crystal; system; method; remark; quadrupole coupling eQVzz/h of ⁵⁵Mn [MHz]
zircon-type hafnium(IV) silicate; manganese at the hafnium position (Mn_Hf), charge -2, spin 5/2, about D2d symmetry, nucleus: Mn with 8 O at 2.17 to 2.42 Å, part of the defect and with the most spin; PBEsol on HSE06 geometries; not checked against measurements; 28.8
GaN (gallium mononitride); manganese at the gallium position next to boron at the gallium position (Mn_Ga–B_Ga), charge +1, spin 3/2, about C1 symmetry, nucleus: Mn with 4 N at 1.87 to 1.94 Å, part of the defect and with the most spin; PBEsol on HSE06 geometries; not checked against measurements; -71.5